PBEsol gives MgAuAl in F4̄3m an average DOS within approximately ±0.4 eV of the Fermi level of 0.386 states/eV per atom and a maximum zone-centre vibrational frequency of the computational cell of 281.0 cm-1.

r2SCAN predicts that Ir₃PtRh₄ in R3̄m has an average DOS within approximately ±0.4 eV of the Fermi level of 1.245 states/eV per atom, a maximum zone-centre vibrational frequency of the computational cell of 240.2 cm-1 and a ΔE_mix vs. R3̄m IrRh and R3̄m PtRh of 22.86 meV atom⁻¹.

LDA gives LaYSc2Sb2 in Imma an average DOS within approximately ±0.4 eV of the Fermi level of 1.065 states/eV per atom.

HSE06 gives Hf3Ti3In2 in C222 (remark: doubtful: the average over energy may be far from the value at the Fermi level itself, and can even change the other way) an average DOS within approximately ±0.4 eV of the Fermi level of 0.634 states/eV per atom.

HSE06 gives WNb₂AlC₂ in P3m1 an average DOS within approximately ±0.4 eV of the Fermi level of 0.346 states/eV per atom.

PBEsol gives Y2MnRe3Al4C2 in Fmmm an average DOS within approximately ±0.4 eV of the Fermi level of 0.541 states/eV per atom, a spin polarization around the Fermi energy of -3.58 %, a shear modulus (VRH average) of 90.96 GPa, a Young's modulus E in the Hill approximation of 231.1 GPa, a largest local magnetic moment (spin contribution) of 1.275 Bohr magnetons and a Hill-averaged Poisson ratio of 0.270.

LDA predicts that Co₂MnNiB₂ in Fmm2 has an average DOS within approximately ±0.4 eV of the Fermi level of 0.934 states/eV per atom, a spin polarization around the Fermi energy of -29.99 % and a largest local magnetic moment (spin contribution) of 2.327 Bohr magnetons.

optB88-vdW gives AuSn in I4/mmm an average DOS within approximately ±0.4 eV of the Fermi level of 0.494 states/eV per atom.

PBEsol+SOC gives La₆As₂PSb₃ in C2/m an average DOS within approximately ±0.4 eV of the Fermi level of 0.224 states/eV per atom.

HSE06 predicts that Ag₃SF₂ in C2/m has an average DOS within approximately ±0.4 eV of the Fermi level of 0.201 states/eV per atom.

r2SCAN gives paramontroseite VO₂ (ε_biax = -1.2% in the (010) plane) an average DOS within approximately ±0.4 eV of the Fermi level of 0.410 states/eV per atom, a spin polarization around the Fermi energy of 99.91 %, a largest local magnetic moment (spin contribution) of 0.912 Bohr magnetons, an elastic strain energy of 1.640 meV atom⁻¹ and a mean biaxial stress (tension positive) of -2.106 GPa.

optB88-vdW predicts that Ta2Nb3HfC6 in P3m1 has an average DOS within approximately ±0.4 eV of the Fermi level of 0.327 states/eV per atom.

r2SCAN predicts that Ag₂C in Fm3̄m has an average DOS within approximately ±0.4 eV of the Fermi level of 0.520 states/eV per atom.

PBEsol predicts that Ga₆N₂P₃As in P3m1 (ε_biax = +2% in the (0001) plane) has an average DOS within approximately ±0.4 eV of the Fermi level of 0.063 states/eV per atom, an elastic strain energy of 8.242 meV atom⁻¹ and a mean biaxial stress (tension positive) of 3.693 GPa.

PBEsol gives V₆C₃N₂ in C2/m an average DOS within approximately ±0.4 eV of the Fermi level of 0.589 states/eV per atom, a shear modulus (VRH average) of 174.0 GPa, a Young's modulus E in the Hill approximation of 428.9 GPa, a Hill-averaged Poisson ratio of 0.233, a longitudinal sound speed in the polycrystalline material of 9.134 km s⁻¹ and a polycrystalline transverse sound velocity of 5.391 km s⁻¹.

PBEsol predicts that Cd₃PbSe₄ in Pm3̄m has an average DOS within approximately ±0.4 eV of the Fermi level of 0.150 states/eV per atom, a shear modulus (VRH average) of 28.58 GPa, a Young's modulus E in the Hill approximation of 74.84 GPa, a maximum zone-centre vibrational frequency of the computational cell of 150.6 cm-1, a Hill-averaged Poisson ratio of 0.309 and a longitudinal sound speed in the polycrystalline material of 3.716 km s⁻¹.